Calculated properties

RuSbTe4 in C2/m | r2SCAN+rVV10 | heat of formation -0.03 eV/atom